Formula, Space group, Case, Theory, Remark, Result
Cl on O's site in amorphous In-Zn oxide (In:Zn = 5:1), -, "at an O site originally bonded to Zn at 1.93 Å, In at 2.10 Å, In at 2.14 Å", HSE06 (relaxed in HSE06), a learned potential made the glass; not checked against measurements; one site in one model; a lower form exists, "Fermi level, counted upwards from the conduction band minimum, at which the ion takes two electrons and parts into a neutral O vacancy and a distant ion (charge +1) 0.82 eV"
SiCl₂CH₃* dissociation to CH₃* and SiCl₂* on the mixed Ni/Si termination of NiSi(010) (b < a < c setting), -, -, r²SCAN+rVV10//rev-vdW-DF2, not checked against measurements, reaction energy for separately adsorbed reactants and products -0.68 eV
oxygen vacancy (V_O) in amorphous indium gallium zinc oxide with In:Ga:Zn = 3:2:1, -, "174-atom supercell, sample 6", DD-PBE0, a learned potential made the glass; not checked against measurements, "defect level +2/0 below E_C (positive = below the CBM), with each charge state at its minimum-energy site -0.13 eV"
amorphous In-Ga-Zn oxide (In:Ga:Zn = 2:3:1), -, "Ga atom (bonded to 4 O at 1.84 to 1.90 Å), defect-free, quenched sample 5", LAK on r²SCAN geometries, such values missed their lab check; a learned potential made the glass, ⁷¹Ga NMR quadrupolar coupling parameter C_Q -15.1 MHz
Sb on W's site in amorphous W50Si20N30, -, mean over sites, PBEsol on r²SCAN geometries, not checked against measurements; a learned potential made the glass; some hops differ from the host atom's; only 1 site gave a value; sites were chosen for an easy hop of the host's atom, "E_b(solute–V_W), neighbouring pair, positive for attraction 0.57 eV; vacancy-hop activation energy relative to W self-diffusion (migration barrier difference minus binding energy) -1.65 eV"
isolated Ru adatom at the B-type step (triangular microfacet) on Au(111), -, -, r²SCAN+rVV10, "this method missed its lab check on metal adatoms; the adatom is metastable, as it's lower once it enters or rearranges the surface", "ΔE_ads at the bottom of the step, from the free atom (negative for exothermic adsorption) -4.242 eV"
ordered Ga₀.₇₅Al₀.₂₅P, "P-43m, #215", "C dopant on a P site, chemically ordered alloy, elemental reservoirs (Δμ_i = 0 for all species)", rev-vdW-DF2 with HSE06 band edges, not checked against measurements, defect formation enthalpy with the Fermi energy at midgap 1.90 eV; lowest-formation-energy charge state at midgap -1 e
amorphous In-Ga-Zn oxide (In:Ga:Zn = 1:1:4), -, "O atom (bonded to 1 In and 3 Zn at 1.90 to 2.34 Å), defect-free, quenched sample 5", LAK on r²SCAN geometries, "such values missed their lab check; a learned potential made the glass; the sign means little, as η is near 1", ¹⁷O NMR quadrupolar coupling parameter C_Q 3.51 MHz
cubic Y2O3, Ia-3, "N on O's site next to Si on Y's site, charge 0, on the Y site with 6 O at 2.25 to 2.33 Å", DFT-r2SCAN, such values missed their lab check, "O 1s core-electron binding energy shift ΔCEBE referenced to defect-free bulk (initial-state model, mean of 2 atoms at a distance of 2.2 Å from the defect centre) 0.59 eV; ΔE_B(O 1s) w.r.t. perfect bulk (initial-state approx., 1 atom, 2.3 Å from defect center) 0.38 eV; O 1s core-electron binding energy shift ΔCEBE referenced to defect-free bulk (initial-state model, mean of 2 atoms at a distance of 2.9 Å from the defect centre) -0.59 eV; initial-state O 1s core-level binding-energy shift relative to the perfect crystal (single atom 3.6 Å from the defect center, lower value of the 2 inequivalent sites at that distance) -0.06 eV; O 1s BE(defective) − BE(pristine), initial state only, single atom, higher-valued of 2 kinds of site at 3.6 Å from the defect centre 0.00 eV; ΔE_B(O 1s) w.r.t. perfect bulk (initial-state approx., 1 atom, 3.8 Å from defect center) -0.03 eV"
reaction AlH3(N(CH3)3)* → AlH3* + N(CH3)3* on Ru(0001) precovered with 1.3 hfac per nm², -, "1.59 nm² cell, hfac: hexafluoroacetylacetonate", harmonic transition-state theory on RPBE//rev-vdW-DF2, "may be too fast, as any rise to the separated fragments isn't counted", "log10 of the reactive sticking coefficient at 300 °C, neglecting site blocking by the layer 0.0"
Pt(111)/Pca2_1-Hf₀.₅Zr₀.₅O₂(111)/Pt(111) junction in short circuit, -, "6 cation planes thick, ordered alloy, fcc Pt strained to fit the film, abrupt single-domain model, polarization counted from cubic fluorite, with 1/2 H added for each outermost cation at its top interface, polarized toward the top interface, at the interface that the polarization points away from", r²SCAN+rVV10, not checked against measurements; an electrode reconstructed, number of contacts per unit area between film O and electrode Pt atoms 6.6 per nm²; d_min(O_film–Pt_electrode) 2.02 Å; average length of interfacial contacts between O atoms of the film and Pt atoms of the electrode 2.11 Å; number of contacts per unit area between film Hf and electrode Pt atoms 13.3 per nm²; d_min(Hf_film–Pt_electrode) 3.04 Å; average length of interfacial contacts between Hf atoms of the film and Pt atoms of the electrode 3.45 Å
Mg-Zr co-doped wurtzite AlN with 16.7% Mg and 16.7% Zr on the cation sites, -, "(0001)-oriented film at +2% biaxial strain, single Al₃₂Mg₈Zr₈N₄₈ special quasirandom structure, lowest unconstrained polarization-switching path found for 48 formula units", DFT-r2SCAN, not checked against measurements, "transition-state energy for polarization switching, relative to the initial polar state 51.2 meV per formula unit"
the gas-phase dissociative electron attachment e⁻ + Co(CO)2(NO)(PH3) → Co(CO)2(PH3)⁻ + NO, -, -, CCSD(T)//ωB97X-D3(BJ), not checked against measurements; some of this molecule's thresholds have a large triples correction, 0 K thermochemical limit for the reaction 0.68 eV
"bare cubic TaN(100), distorted", -, "reaction HfCl3* → HfCl2* + Cl* (further dissociation; following HfCl4 → HfCl3* + Cl*; the grafted Hf is bonded to one N of the surface), 1.54 nm² cell", transition-state theory on r²SCAN+rVV10, not checked against measurements; its electronic state is in doubt; the ideal slab's distortion is peculiar to this cell, log10 of the rate constant in s⁻¹ at 100 °C 4.3; log10 of the rate constant in s⁻¹ at 200 °C 6.0; log10 of the rate constant in s⁻¹ at 300 °C 7.2; log10 of the rate constant in s⁻¹ at 400 °C 8.0
the reaction cyclo[CCHCHCHCH]* → cyclo[CCCHCHCH]* + H* on Hf/N-terminated HfN(100), -, -, r²SCAN+rVV10//rev-vdW-DF2, not checked against measurements, reaction energy for separately adsorbed reactants and products 0.43 eV
isolated Cu adatom at the B-type step (triangular microfacet) on Zn(0001), -, -, transition-state theory on RPBE with r²SCAN+rVV10's prefactor, "the same calculation in r2SCAN+rVV10 missed its lab check on barriers; only a scale, as the barrier is under 3 kT", rate constant k(25 °C) per path for descent of the step by hopping 5.9e+11 s⁻¹; rate constant k(100 °C) per path for descent of the step by hopping 7.5e+11 s⁻¹; rate constant k(250 °C) per path for descent of the step by hopping 1e+12 s⁻¹; rate constant k(400 °C) per path for descent of the step by hopping 1.2e+12 s⁻¹